Relaxed structures from a DFT study of Ag on Nb's site at the 1/2⟨111⟩ edge dislocation in Nb (Im-3m)

They can include metastable forms and reference structures, such as a clean host or a free molecule. Learned potentials proposed many of the starting structures, and made any amorphous part.

The defect in the dipole's cell (AgNb413), relaxed in PBEsol with the first 233 atoms held:
414
Lattice="32.6508 0 0 0.5205 27.8185 -2.6723 0 0 8.0168" pbc="T T T"
Nb 3.41 17.716 -1.375
Nb 6.192 17.789 -1.361
Nb 11.954 26.943 -1.353
Nb 9.033 27.004 -1.351
Nb 8.995 17.804 -1.336
Nb 3.279 22.367 -1.34
Nb 6.155 22.422 -1.344
Nb 9.017 22.437 -1.348
Nb 32.827 26.71 -1.335
Nb 3.171 26.859 -1.346
Nb 6.121 26.969 -1.348
Nb 3.302 5.685 -0.053
Nb 6.39 5.885 -0.086
Nb 30.233 0.993 -0.014
Nb 0.581 1.146 -0.026
Nb 15.481 1.141 0.003
Nb 3.584 1.307 -0.032
Nb 12.477 1.31 0.004
Nb 6.557 1.438 -0.029
Nb 9.505 1.443 -0.002
Nb 21.5 5.403 -0.008
Nb 24.36 5.384 -0.013
Nb 27.224 5.407 -0.016
Nb 18.624 5.462 0.002
Nb 30.104 5.469 -0.021
Nb 0.351 5.561 -0.037
Nb 15.724 5.557 0.021
Nb 12.765 5.692 0.037
Nb 29.946 10.129 0.016
Nb 32.67 10.267 0.012
Nb 2.693 10.448 0
Nb 13.425 10.468 -0.014
Nb 5.356 10.669 -0.003
Nb 10.761 10.688 -0.009
Nb 8.059 10.792 -0.005
Nb 2.559 15.285 -0.034
Nb 5.293 15.411 -0.029
Nb 10.831 15.423 0.014
Nb 8.061 15.461 -0.008
Nb 2.405 20.04 -0.023
Nb 5.227 20.105 -0.019
Nb 8.063 20.132 -0.009
Nb 10.899 20.116 -0.001
Nb 2.25 24.59 0.007
Nb 5.172 24.683 -0.001
Nb 8.065 24.728 -0.011
Nb 10.952 24.707 -0.021
Nb 9.659 5.895 0.06
Nb 4.67 8.166 1.25
Nb 7.227 8.385 1.241
Nb 20.5 3.145 1.339
Nb 23.394 3.094 1.328
Nb 26.281 3.11 1.319
Nb 17.57 3.249 1.349
Nb 29.187 3.184 1.31
Nb 32.135 3.3 1.299
Nb 2.482 3.455 1.286
Nb 5.515 3.633 1.29
Nb 8.533 3.694 1.328
Nb 20.587 7.726 1.312
Nb 23.418 7.691 1.316
Nb 26.255 7.699 1.328
Nb 29.085 7.746 1.334
Nb 17.778 7.8 1.318
Nb 31.895 7.833 1.331
Nb 15.009 7.916 1.344
Nb 2.006 7.959 1.305
Nb 1.711 12.812 1.332
Nb 4.395 12.996 1.317
Nb 12.624 12.958 1.338
Nb 7.131 13.103 1.322
Nb 9.905 13.091 1.343
Nb 1.579 17.634 1.296
Nb 4.333 17.747 1.3
Nb 7.125 17.8 1.319
Nb 9.928 17.796 1.343
Nb 1.353 22.313 1.34
Nb 4.239 22.39 1.33
Nb 7.11 22.431 1.327
Nb 9.97 22.432 1.323
Nb 1.178 26.762 1.334
Nb 4.16 26.903 1.324
Nb 12.938 26.906 1.319
Nb 7.095 26.991 1.324
Nb 10.002 26.994 1.32
Nb 14.587 3.4 1.363
Nb 11.556 3.588 1.361
Nb 12.324 8.103 1.392
Nb 9.76 8.363 1.449
Nb 1.583 1.199 2.643
Nb 4.579 1.356 2.639
Nb 7.54 1.46 2.65
Nb 31.067 5.497 2.647
Nb 1.327 5.598 2.631
Nb 4.307 5.744 2.611
Nb 7.445 5.911 2.619
Nb 0.761 15.171 2.644
Nb 3.465 15.334 2.638
Nb 6.213 15.436 2.649
Nb 3.344 20.066 2.65
Nb 11.918 24.685 2.648
Nb 31.23 1.042 2.654
Nb 13.477 1.254 2.675
Nb 10.491 1.409 2.674
Nb 19.585 5.438 2.669
Nb 22.454 5.392 2.662
Nb 25.314 5.388 2.658
Nb 28.182 5.424 2.655
Nb 16.697 5.521 2.687
Nb 13.761 5.641 2.702
Nb 10.708 5.841 2.738
Nb 30.86 10.171 2.688
Nb 0.913 10.322 2.68
Nb 14.311 10.4 2.653
Nb 3.578 10.52 2.668
Nb 11.655 10.622 2.663
Nb 6.257 10.727 2.669
Nb 8.96 10.781 2.669
Nb 11.748 15.392 2.689
Nb 8.987 15.458 2.673
Nb 6.172 20.118 2.656
Nb 9.008 20.131 2.667
Nb 32.925 24.504 2.688
Nb 3.228 24.626 2.676
Nb 6.139 24.705 2.668
Nb 9.026 24.729 2.659
Nb 5.519 8.267 3.889
Nb 21.468 3.121 4.008
Nb 24.356 3.092 3.997
Nb 27.246 3.13 3.988
Nb 18.552 3.208 4.018
Nb 30.165 3.218 3.98
Nb 0.478 3.348 3.967
Nb 15.587 3.345 4.031
Nb 3.492 3.516 3.958
Nb 12.568 3.525 4.036
Nb 6.523 3.672 3.973
Nb 9.539 3.677 4.014
Nb 21.529 7.71 3.985
Nb 24.364 7.689 3.992
Nb 27.2 7.711 4.003
Nb 18.711 7.77 3.987
Nb 30.025 7.771 4.008
Nb 0.172 7.871 3.996
Nb 15.926 7.873 4.006
Nb 2.905 8.016 3.965
Nb 13.208 8.029 4.043
Nb 8.07 8.384 3.988
Nb 32.579 12.689 4.011
Nb 2.602 12.876 4
Nb 5.299 13.046 3.986
Nb 8.057 13.111 4.001
Nb 10.819 13.059 4.019
Nb 2.492 17.678 3.969
Nb 5.261 17.772 3.977
Nb 8.06 17.805 4
Nb 10.86 17.782 4.021
Nb 2.317 22.342 4.008
Nb 5.198 22.408 4.001
Nb 8.063 22.436 3.999
Nb 10.923 22.423 3.994
Nb 31.825 26.657 4.012
Nb 2.176 26.812 4.002
Nb 5.144 26.94 3.997
Nb 13.928 26.86 3.991
Nb 8.065 27.003 3.995
Nb 10.976 26.972 3.992
Nb 10.613 8.295 4.126
Nb 29.24 0.946 5.333
Nb 32.231 1.093 5.322
Nb 14.479 1.197 5.348
Nb 2.585 1.254 5.315
Nb 5.571 1.402 5.312
Nb 11.483 1.362 5.349
Nb 8.523 1.462 5.334
Nb 20.543 5.418 5.339
Nb 23.407 5.386 5.333
Nb 26.268 5.395 5.329
Nb 29.142 5.445 5.326
Nb 32.032 5.528 5.313
Nb 2.31 5.639 5.299
Nb 5.342 5.82 5.266
Nb 15.199 10.337 5.321
Nb 1.804 10.383 5.349
Nb 12.541 10.544 5.335
Nb 4.464 10.599 5.34
Nb 9.86 10.743 5.339
Nb 7.158 10.771 5.339
Nb 1.658 15.23 5.313
Nb 4.376 15.377 5.312
Nb 7.136 15.454 5.328
Nb 1.47 20.009 5.324
Nb 4.285 20.088 5.324
Nb 7.117 20.128 5.332
Nb 9.954 20.126 5.343
Nb 4.203 24.656 5.346
Nb 7.102 24.72 5.337
Nb 9.988 24.722 5.328
Nb 17.661 5.49 5.352
Nb 14.746 5.596 5.37
Nb 11.752 5.76 5.393
Nb 8.58 5.912 5.356
Nb 31.768 10.217 5.36
Nb 9.91 15.445 5.353
Nb 1.266 24.55 5.356
Nb 31.147 3.257 6.648
Nb 1.477 3.4 6.634
Nb 4.504 3.579 6.631
Nb 3.794 8.084 6.621
Nb 6.368 8.347 6.551
Nb 22.432 3.104 6.676
Nb 25.318 3.097 6.667
Nb 19.529 3.174 6.687
Nb 28.215 3.155 6.657
Nb 16.581 3.294 6.699
Nb 13.58 3.459 6.709
Nb 10.547 3.64 6.699
Nb 7.53 3.692 6.659
Nb 19.647 7.746 6.658
Nb 22.473 7.699 6.658
Nb 25.31 7.691 6.669
Nb 28.143 7.726 6.677
Nb 16.848 7.834 6.669
Nb 30.961 7.8 6.679
Nb 1.093 7.912 6.66
Nb 14.101 7.968 6.701
Nb 8.903 8.386 6.742
Nb 0.82 12.751 6.68
Nb 3.497 12.938 6.667
Nb 11.725 13.014 6.689
Nb 6.211 13.083 6.66
Nb 8.982 13.107 6.681
Nb 11.458 8.194 6.768
Nb 22.568 17.087 -1.368
Nb 25.259 17.079 -1.358
Nb 27.959 17.229 -1.356
Nb 19.894 17.287 -1.358
Nb 30.626 17.422 -1.367
Nb 0.668 17.585 -1.375
Nb 20.709 22.038 -1.406
Nb 17.673 22.235 -1.382
Nb 11.878 22.415 -1.352
Nb 14.752 22.352 -1.363
Nb 20.937 26.445 -1.354
Nb 17.943 26.637 -1.361
Nb 14.933 26.81 -1.356
Nb 17.226 17.495 -1.34
Nb 14.535 17.652 -1.32
Nb 11.784 17.76 -1.319
Nb 23.937 21.881 -1.349
Nb 27.137 22.012 -1.295
Nb 30.134 22.166 -1.318
Nb 33.044 22.278 -1.329
Nb 23.887 26.349 -1.327
Nb 26.837 26.418 -1.314
Nb 29.827 26.56 -1.323
Nb 21.765 19.519 -0.204
Nb 19.203 19.798 -0.057
Nb 21.438 0.85 0.002
Nb 24.344 0.814 0
Nb 27.267 0.874 -0.006
Nb 18.489 0.971 0
Nb 21.578 10.045 -0.041
Nb 24.375 10.02 -0.022
Nb 27.174 10.043 0.003
Nb 18.809 10.134 -0.044
Nb 16.091 10.276 -0.032
Nb 24.399 14.695 -0.042
Nb 21.627 14.781 -0.041
Nb 27.136 14.78 -0.014
Nb 18.914 14.924 -0.028
Nb 29.833 14.935 -0.02
Nb 16.251 15.129 -0.003
Nb 32.512 15.115 -0.026
Nb 13.561 15.3 0.013
Nb 29.527 19.793 0.007
Nb 32.26 19.93 -0.014
Nb 16.484 19.964 -0.029
Nb 13.708 20.064 0.002
Nb 22.882 24.106 -0.007
Nb 25.916 24.139 0.026
Nb 19.859 24.289 -0.042
Nb 28.944 24.306 0.031
Nb 16.839 24.49 -0.046
Nb 31.942 24.462 0.02
Nb 13.867 24.633 -0.032
Nb 24.303 19.428 0.097
Nb 26.873 19.579 0.08
Nb 20.696 12.441 1.287
Nb 23.455 12.37 1.304
Nb 26.228 12.386 1.327
Nb 28.974 12.479 1.34
Nb 17.977 12.581 1.298
Nb 31.681 12.633 1.34
Nb 15.298 12.765 1.315
Nb 23.465 17.019 1.29
Nb 26.162 17.127 1.31
Nb 20.762 17.213 1.307
Nb 28.852 17.295 1.309
Nb 18.119 17.429 1.327
Nb 31.519 17.48 1.302
Nb 15.431 17.602 1.343
Nb 21.748 21.918 1.268
Nb 18.656 22.194 1.275
Nb 15.714 22.326 1.297
Nb 12.832 22.397 1.317
Nb 21.926 26.393 1.326
Nb 18.95 26.566 1.314
Nb 30.83 26.612 1.346
Nb 15.936 26.753 1.316
Nb 12.703 17.732 1.355
Nb 25.106 21.927 1.364
Nb 28.167 22.084 1.366
Nb 31.104 22.207 1.352
Nb 24.865 26.353 1.356
Nb 27.83 26.463 1.356
Nb 22.507 10.033 2.636
Nb 19.726 10.1 2.627
Nb 16.99 10.226 2.634
Nb 22.542 14.748 2.628
Nb 25.305 14.734 2.648
Nb 19.821 14.886 2.636
Nb 30.724 14.994 2.65
Ag 22.605 19.386 2.553
Nb 19.979 19.733 2.572
Nb 17.362 19.921 2.642
Nb 20.887 24.195 2.626
Nb 17.837 24.43 2.626
Nb 14.847 24.594 2.637
Nb 22.409 0.823 2.674
Nb 25.313 0.824 2.67
Nb 19.48 0.921 2.674
Nb 28.249 0.909 2.666
Nb 16.491 1.081 2.676
Nb 25.308 10.021 2.66
Nb 28.101 10.07 2.681
Nb 28.036 14.827 2.657
Nb 17.139 15.065 2.662
Nb 14.461 15.246 2.681
Nb 27.772 19.663 2.714
Nb 30.418 19.84 2.672
Nb 0.54 19.97 2.654
Nb 14.643 20.035 2.669
Nb 11.835 20.104 2.674
Nb 23.896 24.095 2.686
Nb 26.926 24.195 2.705
Nb 29.946 24.363 2.704
Nb 25.231 19.476 2.775
Nb 19.654 22.12 3.934
Nb 21.613 12.41 3.959
Nb 24.38 12.367 3.983
Nb 27.147 12.409 4.002
Nb 18.879 12.531 3.962
Nb 29.882 12.524 4.014
Nb 16.191 12.703 3.981
Nb 13.517 12.894 4.001
Nb 21.669 17.132 3.993
Nb 24.392 17.054 3.977
Nb 27.066 17.167 3.982
Nb 19.004 17.367 3.99
Nb 29.738 17.356 3.983
Nb 16.328 17.548 4.015
Nb 32.418 17.535 3.97
Nb 13.623 17.695 4.027
Nb 22.836 21.917 3.955
Nb 29.143 22.127 4.041
Nb 32.077 22.24 4.02
Nb 16.681 22.29 3.972
Nb 13.793 22.378 3.987
Nb 22.906 26.368 4.005
Nb 25.848 26.382 4.031
Nb 19.947 26.505 3.988
Nb 28.825 26.509 4.025
Nb 16.94 26.695 3.985
Nb 26.094 21.948 4.065
Nb 20.947 19.635 5.148
Nb 23.375 0.813 5.345
Nb 26.287 0.846 5.339
Nb 20.461 0.879 5.347
Nb 17.493 1.021 5.346
Nb 23.44 10.021 5.315
Nb 26.241 10.029 5.34
Nb 20.648 10.071 5.301
Nb 17.894 10.176 5.303
Nb 23.455 14.735 5.307
Nb 26.23 14.74 5.332
Nb 20.71 14.801 5.315
Nb 28.935 14.879 5.327
Nb 18.028 15.003 5.326
Nb 31.618 15.052 5.319
Nb 15.355 15.186 5.348
Nb 23.519 19.433 5.306
Nb 18.304 19.861 5.296
Nb 31.343 19.886 5.335
Nb 15.561 20.005 5.341
Nb 12.775 20.087 5.348
Nb 21.89 24.164 5.322
Nb 18.853 24.354 5.301
Nb 15.841 24.545 5.305
Nb 12.889 24.663 5.317
Nb 29.026 10.096 5.356
Nb 12.654 15.35 5.361
Nb 26.049 19.498 5.442
Nb 28.639 19.726 5.382
Nb 24.901 24.119 5.358
Nb 27.932 24.245 5.378
Nb 30.947 24.411 5.371
Nb 22.531 12.384 6.638
Nb 19.784 12.48 6.632
Nb 17.081 12.641 6.647
Nb 25.304 12.369 6.663
Nb 28.063 12.44 6.68
Nb 30.783 12.576 6.686
Nb 14.408 12.828 6.666

The defect in the dipole's cell (AgNb413), relaxed in PBEsol with the first 230 atoms held:
414
Lattice="32.6508 0 0 0.5205 27.8185 -2.6723 0 0 8.0168" pbc="T T T"
Nb 25.284 17.039 -1.354
Nb 22.582 17.095 -1.353
Nb 23.793 21.912 -1.389
Nb 20.648 22.086 -1.402
Nb 17.668 22.239 -1.383
Nb 23.89 26.363 -1.35
Nb 20.927 26.477 -1.362
Nb 17.927 26.644 -1.361
Nb 14.924 26.809 -1.356
Nb 19.906 17.304 -1.349
Nb 17.246 17.505 -1.334
Nb 26.84 26.405 -1.327
Nb 3.302 5.685 -0.053
Nb 6.39 5.885 -0.086
Nb 21.847 19.557 -0.133
Nb 19.237 19.814 -0.052
Nb 19.835 24.319 -0.05
Nb 24.354 0.816 -0.009
Nb 21.44 0.858 -0.006
Nb 27.271 0.87 -0.011
Nb 18.482 0.978 -0.004
Nb 15.481 1.141 0.003
Nb 12.477 1.31 0.004
Nb 21.5 5.403 -0.008
Nb 24.36 5.384 -0.013
Nb 27.224 5.407 -0.016
Nb 18.624 5.462 0.002
Nb 30.104 5.469 -0.021
Nb 0.351 5.561 -0.037
Nb 15.724 5.557 0.021
Nb 12.765 5.692 0.037
Nb 21.573 10.046 -0.038
Nb 24.371 10.016 -0.019
Nb 27.172 10.042 0.006
Nb 18.805 10.137 -0.041
Nb 29.946 10.129 0.016
Nb 16.091 10.279 -0.03
Nb 13.425 10.468 -0.014
Nb 24.377 14.71 -0.019
Nb 21.621 14.776 -0.034
Nb 27.14 14.761 -0.001
Nb 18.927 14.946 -0.017
Nb 16.256 15.135 0.001
Nb 24.396 19.438 -0.031
Nb 25.882 24.14 0.009
Nb 22.866 24.154 -0.032
Nb 16.822 24.494 -0.044
Nb 9.659 5.895 0.06
Nb 4.67 8.166 1.25
Nb 7.227 8.385 1.241
Nb 20.5 3.145 1.339
Nb 23.394 3.094 1.328
Nb 26.281 3.11 1.319
Nb 17.57 3.249 1.349
Nb 29.187 3.184 1.31
Nb 32.135 3.3 1.299
Nb 2.482 3.455 1.286
Nb 5.515 3.633 1.29
Nb 8.533 3.694 1.328
Nb 20.587 7.726 1.312
Nb 23.418 7.691 1.316
Nb 26.255 7.699 1.328
Nb 29.085 7.746 1.334
Nb 17.778 7.8 1.318
Nb 31.895 7.833 1.331
Nb 15.009 7.916 1.344
Nb 2.006 7.959 1.305
Nb 20.691 12.442 1.295
Nb 23.449 12.367 1.309
Nb 26.223 12.377 1.333
Nb 28.975 12.471 1.346
Nb 17.977 12.588 1.302
Nb 15.299 12.77 1.318
Nb 23.482 17.05 1.316
Nb 26.185 17.077 1.317
Nb 20.791 17.225 1.321
Nb 18.135 17.444 1.333
Nb 24.929 21.908 1.348
Nb 21.684 22.006 1.252
Nb 18.651 22.197 1.285
Nb 21.92 26.427 1.311
Nb 24.873 26.358 1.333
Nb 27.831 26.449 1.347
Nb 18.929 26.586 1.311
Nb 15.924 26.755 1.314
Nb 14.587 3.4 1.363
Nb 11.556 3.588 1.361
Nb 12.324 8.103 1.392
Nb 9.76 8.363 1.449
Nb 22.695 19.476 2.53
Nb 31.067 5.497 2.647
Nb 1.327 5.598 2.631
Nb 4.307 5.744 2.611
Nb 7.445 5.911 2.619
Nb 22.504 10.029 2.639
Nb 19.723 10.1 2.63
Nb 16.988 10.227 2.637
Nb 22.532 14.739 2.639
Nb 19.82 14.884 2.649
Nb 20.125 19.745 2.602
Nb 17.428 19.921 2.644
Nb 20.848 24.253 2.623
Nb 17.82 24.44 2.623
Nb 22.415 0.834 2.666
Nb 25.322 0.824 2.663
Nb 19.474 0.93 2.667
Nb 28.252 0.904 2.662
Nb 16.484 1.085 2.673
Nb 13.477 1.254 2.675
Nb 19.585 5.438 2.669
Nb 22.454 5.392 2.662
Nb 25.314 5.388 2.658
Nb 28.182 5.424 2.655
Nb 16.697 5.521 2.687
Nb 13.761 5.641 2.702
Nb 10.708 5.841 2.738
Nb 25.306 10.019 2.662
Nb 28.101 10.064 2.683
Nb 30.86 10.171 2.688
Nb 14.311 10.4 2.653
Nb 11.655 10.622 2.663
Nb 25.303 14.714 2.66
Nb 17.146 15.073 2.667
Nb 25.23 19.433 2.723
Nb 23.873 24.131 2.653
Nb 26.89 24.174 2.693
Nb 5.519 8.267 3.889
Nb 22.733 21.94 3.919
Nb 21.468 3.121 4.008
Nb 24.356 3.092 3.997
Nb 27.246 3.13 3.988
Nb 18.552 3.208 4.018
Nb 30.165 3.218 3.98
Nb 0.478 3.348 3.967
Nb 15.587 3.345 4.031
Nb 12.568 3.525 4.036
Nb 6.523 3.672 3.973
Nb 9.539 3.677 4.014
Nb 21.529 7.71 3.985
Nb 24.364 7.689 3.992
Nb 27.2 7.711 4.003
Nb 18.711 7.77 3.987
Nb 30.025 7.771 4.008
Nb 0.172 7.871 3.996
Nb 15.926 7.873 4.006
Nb 2.905 8.016 3.965
Nb 13.208 8.029 4.043
Nb 8.07 8.384 3.988
Nb 21.606 12.408 3.969
Nb 24.373 12.36 3.989
Nb 27.144 12.4 4.012
Nb 18.876 12.534 3.97
Nb 16.19 12.708 3.986
Nb 24.383 17.029 3.989
Nb 21.682 17.154 3.994
Nb 19.022 17.378 4
Nb 16.354 17.561 4.016
Nb 19.643 22.148 3.95
Nb 16.693 22.278 3.967
Nb 22.907 26.388 3.986
Nb 25.856 26.374 4.014
Nb 19.931 26.53 3.982
Nb 16.925 26.699 3.984
Nb 10.613 8.295 4.126
Nb 26.003 21.923 4.066
Nb 23.555 19.439 5.239
Nb 20.999 19.66 5.246
Nb 23.385 0.819 5.338
Nb 26.294 0.843 5.334
Nb 20.46 0.89 5.339
Nb 29.24 0.946 5.333
Nb 17.484 1.03 5.343
Nb 14.479 1.197 5.348
Nb 20.543 5.418 5.339
Nb 23.407 5.386 5.333
Nb 26.268 5.395 5.329
Nb 29.142 5.445 5.326
Nb 32.032 5.528 5.313
Nb 2.31 5.639 5.299
Nb 5.342 5.82 5.266
Nb 23.437 10.02 5.318
Nb 26.24 10.027 5.343
Nb 20.645 10.069 5.304
Nb 17.893 10.18 5.306
Nb 15.199 10.337 5.321
Nb 12.541 10.544 5.335
Nb 23.452 14.719 5.317
Nb 26.226 14.729 5.34
Nb 20.717 14.826 5.315
Nb 18.036 15.011 5.334
Nb 18.34 19.873 5.304
Nb 24.876 24.126 5.34
Nb 21.859 24.197 5.301
Nb 18.825 24.383 5.294
Nb 15.83 24.543 5.306
Nb 17.661 5.49 5.352
Nb 14.746 5.596 5.37
Nb 11.752 5.76 5.393
Nb 8.58 5.912 5.356
Nb 29.026 10.093 5.359
Nb 31.768 10.217 5.36
Nb 26.088 19.455 5.444
Nb 31.147 3.257 6.648
Nb 1.477 3.4 6.634
Nb 3.794 8.084 6.621
Nb 6.368 8.347 6.551
Nb 22.526 12.383 6.646
Nb 19.78 12.485 6.64
Nb 22.432 3.104 6.676
Nb 25.318 3.097 6.667
Nb 19.529 3.174 6.687
Nb 28.215 3.155 6.657
Nb 16.581 3.294 6.699
Nb 13.58 3.459 6.709
Nb 10.547 3.64 6.699
Nb 7.53 3.692 6.659
Nb 19.647 7.746 6.658
Nb 22.473 7.699 6.658
Nb 25.31 7.691 6.669
Nb 28.143 7.726 6.677
Nb 16.848 7.834 6.669
Nb 30.961 7.8 6.679
Nb 1.093 7.912 6.66
Nb 14.101 7.968 6.701
Nb 8.903 8.386 6.742
Nb 25.299 12.364 6.67
Nb 28.062 12.431 6.688
Nb 17.082 12.647 6.652
Nb 14.409 12.833 6.669
Nb 11.458 8.194 6.768
Nb 27.979 17.199 -1.356
Nb 30.638 17.416 -1.366
Nb 0.686 17.59 -1.376
Nb 3.415 17.724 -1.37
Nb 6.203 17.75 -1.381
Nb 14.757 22.344 -1.364
Nb 11.878 22.411 -1.355
Nb 6.168 22.459 -1.366
Nb 11.953 26.943 -1.353
Nb 14.547 17.658 -1.321
Nb 8.992 17.801 -1.338
Nb 11.793 17.76 -1.321
Nb 27.053 21.978 -1.277
Nb 30.108 22.169 -1.314
Nb 33.053 22.272 -1.325
Nb 3.294 22.351 -1.334
Nb 9.012 22.431 -1.349
Nb 29.825 26.548 -1.328
Nb 32.831 26.707 -1.334
Nb 3.172 26.86 -1.345
Nb 6.12 26.972 -1.348
Nb 9.032 27.003 -1.349
Nb 30.233 0.993 -0.014
Nb 0.581 1.147 -0.025
Nb 3.584 1.309 -0.03
Nb 6.559 1.438 -0.03
Nb 9.506 1.445 -0.003
Nb 32.67 10.269 0.012
Nb 2.693 10.449 0
Nb 5.356 10.67 -0.003
Nb 10.76 10.69 -0.008
Nb 8.058 10.793 -0.005
Nb 29.842 14.925 -0.014
Nb 32.517 15.115 -0.027
Nb 2.562 15.295 -0.032
Nb 13.566 15.306 0.015
Nb 5.292 15.413 -0.028
Nb 10.83 15.426 0.013
Nb 8.055 15.471 -0.009
Nb 29.54 19.786 0.024
Nb 32.243 19.93 -0.01
Nb 2.36 20.036 -0.021
Nb 16.51 19.963 -0.017
Ag 5.232 20.097 -0.02
Nb 8.112 20.128 -0.014
Nb 10.922 20.113 -0.002
Nb 13.717 20.062 -0.002
Nb 28.916 24.284 0.028
Nb 31.938 24.453 0.021
Nb 2.26 24.578 0.003
Nb 13.86 24.626 -0.031
Nb 5.172 24.675 -0.002
Nb 8.054 24.715 -0.01
Nb 10.945 24.705 -0.022
Nb 26.939 19.526 0.103
Nb 31.683 12.629 1.34
Nb 1.71 12.816 1.33
Nb 4.395 12.998 1.316
Nb 12.624 12.959 1.338
Nb 7.132 13.105 1.321
Nb 9.904 13.091 1.341
Nb 28.866 17.276 1.317
Nb 31.526 17.478 1.305
Nb 1.584 17.633 1.296
Nb 15.455 17.612 1.348
Nb 4.324 17.708 1.315
Nb 7.119 17.81 1.31
Nb 9.916 17.798 1.342
Nb 1.361 22.308 1.339
Nb 15.722 22.313 1.301
Nb 4.23 22.426 1.349
Nb 7.099 22.417 1.32
Nb 9.954 22.425 1.323
Nb 12.831 22.395 1.32
Nb 30.826 26.603 1.342
Nb 1.179 26.762 1.332
Nb 4.16 26.909 1.323
Nb 12.935 26.904 1.318
Nb 7.094 26.992 1.321
Nb 9.999 26.991 1.319
Nb 12.714 17.732 1.356
Nb 28.097 22.056 1.378
Nb 31.092 22.21 1.358
Nb 1.583 1.199 2.644
Nb 4.579 1.357 2.639
Nb 7.54 1.46 2.65
Nb 0.755 15.176 2.643
Nb 6.21 15.447 2.641
Nb 3.351 20.059 2.613
Nb 14.839 24.587 2.638
Nb 11.914 24.683 2.649
Nb 31.232 1.039 2.652
Nb 10.489 1.406 2.676
Nb 0.913 10.322 2.68
Nb 3.578 10.524 2.669
Nb 6.257 10.727 2.668
Nb 8.96 10.782 2.668
Nb 28.046 14.808 2.669
Nb 30.733 14.988 2.653
Nb 3.456 15.32 2.65
Nb 14.466 15.254 2.684
Nb 11.746 15.395 2.689
Nb 8.994 15.454 2.674
Nb 27.784 19.626 2.745
Nb 30.435 19.846 2.686
Nb 0.55 19.971 2.651
Nb 14.652 20.034 2.669
Nb 6.188 20.114 2.703
Nb 9.009 20.127 2.655
Nb 11.839 20.101 2.675
Nb 29.928 24.346 2.701
Nb 32.933 24.502 2.689
Nb 3.223 24.643 2.686
Nb 6.135 24.694 2.659
Nb 9.029 24.736 2.663
Nb 3.492 3.518 3.958
Nb 29.883 12.519 4.018
Nb 32.579 12.691 4.01
Nb 2.602 12.881 3.999
Nb 13.518 12.897 4.004
Nb 5.299 13.048 3.987
Nb 8.056 13.115 4.001
Nb 10.819 13.06 4.018
Nb 27.087 17.132 3.987
Nb 29.753 17.352 3.986
Nb 32.424 17.537 3.973
Nb 2.503 17.691 3.97
Nb 13.633 17.7 4.026
Nb 5.262 17.772 3.975
Nb 8.048 17.815 3.997
Nb 10.859 17.782 4.02
Nb 29.111 22.118 4.039
Nb 32.074 22.244 4.025
Nb 2.336 22.332 4.008
Nb 5.198 22.398 4
Nb 8.046 22.424 3.997
Nb 10.918 22.422 3.993
Nb 13.795 22.369 3.986
Nb 28.824 26.498 4.018
Nb 31.827 26.658 4.013
Nb 2.181 26.811 4.003
Nb 5.143 26.944 3.996
Nb 13.928 26.861 3.991
Nb 8.06 27 3.994
Nb 10.974 26.973 3.992
Nb 32.23 1.095 5.322
Nb 2.584 1.255 5.316
Nb 5.571 1.405 5.311
Nb 11.482 1.362 5.348
Nb 8.523 1.462 5.333
Nb 1.804 10.383 5.348
Nb 4.464 10.599 5.34
Nb 9.86 10.742 5.339
Nb 7.158 10.774 5.337
Nb 28.948 14.863 5.336
Nb 31.626 15.054 5.322
Nb 1.65 15.229 5.31
Nb 4.38 15.388 5.319
Nb 7.145 15.436 5.316
Nb 31.345 19.893 5.342
Nb 1.472 20.004 5.334
Nb 15.586 20.002 5.335
Nb 4.271 20.083 5.274
Nb 9.943 20.123 5.344
Nb 12.781 20.084 5.341
Nb 7.107 24.736 5.324
Nb 9.984 24.718 5.326
Nb 12.884 24.658 5.317
Nb 15.364 15.196 5.351
Nb 9.913 15.448 5.352
Nb 12.66 15.353 5.362
Nb 28.654 19.713 5.387
Nb 7.111 20.12 5.365
Nb 27.904 24.223 5.371
Nb 30.935 24.402 5.369
Nb 1.262 24.555 5.351
Nb 4.203 24.644 5.354
Nb 4.505 3.58 6.631
Nb 30.786 12.573 6.689
Nb 0.818 12.751 6.68
Nb 3.494 12.941 6.667
Nb 11.725 13.013 6.689
Nb 6.211 13.084 6.661
Nb 8.984 13.109 6.682
